First-principles data

compound & theory & remark & result \\
\hline
SnSe containing 10^20.35 Na atoms/cm³, grown at 600 °C and anion richness 1 (0 = anion-poor, 1 = anion-rich) & HSE (33% exact exchange) & - & acceptor binding energy 0.00300 eV \\
Cu2O containing 10^19.3 Li atoms/cm³, grown at 700 °C and anion richness 1 (0 = anion-poor, 1 = anion-rich) & HSE06 defect energies with PBEsol corrections & - & acceptor binding energy 0.145 eV; log10 concentration at the solubility limit (at./cm³) 21.40 \\
GaAs containing 10^20.6 Be atoms/cm³, grown at 1000 °C and anion richness 0.67 (0 = anion-poor, 1 = anion-rich) & HSE (33% exact exchange) with charged-cell correction & - & acceptor binding energy 0.0205 eV \\
cubic AlN doped with magnesium to a concentration of 10^16.2 cm⁻³ and grown at 1200 °C and anion share 1 & VASP (PBEsol with hybrid band edges) & - & acceptor binding energy 0.444 eV \\
(Li, Ag)-codoped CuGaSe2 (10^16 and 10^20.7 cm⁻³, respectively) annealed at 400 °C following growth at 710 °C with anion share 1, copper share 0.8 and a hydrogen partial pressure of 10^−2 bar & HSE (33% exact exchange) & - & acceptor binding energy 0.0408 eV \\
Ge, doped with 10^20.4 cm⁻³ Ga, grown at 900 °C & HSE (25% exact exchange in Si, 33% in Ge) & - & acceptor binding energy 0.00983 eV \\
ZnSe, doped with 10^20.7 cm⁻³ Na, grown at 1000 °C with anion share 1 and 10^−1 bar of hydrogen, annealed at 500 °C & VASP (PBEsol with hybrid band edges) & - & acceptor binding energy 0.0820 eV; μ − μ_sat 0.427 eV \\
CuI containing 10^18.5 Li atoms/cm³, grown at 291 °C and anion richness 1 (0 = anion-poor, 1 = anion-rich) & HSE (33% exact exchange) with PBEsol spin-orbit shift & - & acceptor binding energy 0.150 eV \\
cubic GaN, doped with 10^15.5 cm⁻³ Mg, grown at 750 °C with anion share 1 & HSE (33% exact exchange) & - & acceptor binding energy 0.351 eV \\
MoS2 containing 10^19.4 Nb atoms/cm³, grown at 1100 °C and anion richness 0.9 (0 = anion-poor, 1 = anion-rich) & HSE06 with charged-cell correction & - & acceptor binding energy 0.167 eV \\
magnesium-doped Ga2O3 with a dopant concentration of 10^19.3 cm⁻³, grown at 750 °C with anion share 1 and a hydrogen partial pressure of 10^0 bar & our DFT code (r²SCAN) & hydrogen from H2 or its compound with the anion, whichever gives it the lower chemical potential & acceptor binding energy 0.385 eV \\
crystal of CuScO2 with magnesium doping of 10^20.07 per cm³, thermally annealed at 775 °C following 1100 °C growth at anion share 0.53 and copper share 1 under hydrogen at 10^−2 bar & our DFT code (r²SCAN) & hydrogen from H2 or its compound with the anion, whichever gives it the lower chemical potential & acceptor binding energy 0.256 eV \\
4H-SiC crystal grown in hydrogen (10^−1 bar, 2200 °C, anion share 1) with Al incorporated at 10^20.7 cm⁻³ & HSE06 with charged-cell correction & hydrogen from H2 or its compound with the anion, whichever gives it the lower chemical potential & acceptor binding energy 0.213 eV \\
lithium-doped ZnO with a dopant concentration of 10^20.3 cm⁻³, grown at 1300 °C with anion share 0.95 and a hydrogen partial pressure of 10^0 bar & HSE (33% exact exchange) with charged-cell correction & hydrogen from H2 or its compound with the anion, whichever gives it the lower chemical potential & acceptor binding energy 0.499 eV \\
WSe2 containing 10^20.7 Ta atoms/cm³, grown at 1100 °C and anion richness 0.55 (0 = anion-poor, 1 = anion-rich) & HSE06 with charged-cell correction & - & acceptor binding energy 0.151 eV \\
GeO2, doped with 10^16.3 cm⁻³ Al, grown at 1300 °C with anion share 1 and 10^0 bar of hydrogen & VASP (PBEsol) & hydrogen from H2 or its compound with the anion, whichever gives it the lower chemical potential & acceptor binding energy 0.112 eV \\
WS2 containing 10^20.7 Nb atoms/cm³, grown at 1100 °C and anion richness 0.8 (0 = anion-poor, 1 = anion-rich) & HSE06 with charged-cell correction & - & acceptor binding energy 0.177 eV \\